{"compound": "monoclinic Mg4NiO5", "space_group": "C2/m", "system": "parallel spin configuration", "method": "WC", "maximum atom-resolved spin moment [μ_B]": 1.556}
{"compound": "rhombohedral PdNiF6", "space_group": "R-3", "system": "parallel spin configuration", "method": "DFT (r2SCAN)", "maximum atom-resolved spin moment [μ_B]": 1.698}
{"compound": "tetragonal Sn2CoN2", "space_group": "I4/mmm", "method": "PBEsol+SOC", "remark": "doubtful", "maximum atom-resolved spin moment [μ_B]": 1.336}
{"compound": "tetragonal Ag2CoSiTe4", "space_group": "I-4", "method": "MGGAC", "remark": "not the ground state", "maximum atom-resolved spin moment [μ_B]": 2.475}
{"compound": "monoclinic SrCuCrS3", "space_group": "P21/m", "system": "spin spiral, turn angle 90°", "method": "DFT-LDA", "maximum atom-resolved spin moment [μ_B]": 2.751, "total energy with respect to the solution started from parallel spins [meV per Cr atom]": 41.43}
{"compound": "wurtz-kesterite Ag2FeSiS4", "system": "two-up, two-down spin sequence", "method": "hybrid DFT (HSE06)", "maximum atom-resolved spin moment [μ_B]": 3.455}
{"compound": "RbKMnF6", "space_group": "F-43m", "system": "spins parallel", "method": "WC", "maximum atom-resolved spin moment [μ_B]": 2.374}
{"compound": "monoclinic TiTa2VS8", "space_group": "P2/m", "method": "HSE03", "maximum atom-resolved spin moment [μ_B]": 1.720}
{"compound": "rhombohedral BaOsF6", "space_group": "R-3m", "system": "P = 5 GPa", "method": "DFT (r2SCAN)", "remark": "doubtful: the result may have an error that comes from the set-up or the analysis", "maximum atom-resolved spin moment [μ_B]": 1.198}
{"compound": "tetragonal Mg5PrLu2", "space_group": "I4/mmm", "method": "DFT (PBEsol)", "maximum atom-resolved spin moment [μ_B]": 2.088}
{"compound": "monoclinic Ag4Fe2Sn2Se7S", "space_group": "Pm", "system": "P = 2 GPa", "method": "OFR2", "maximum atom-resolved spin moment [μ_B]": 3.197}
{"compound": "cubic CsMnCl3", "method": "hybrid DFT (HSE06)", "maximum atom-resolved spin moment [μ_B]": 4.528}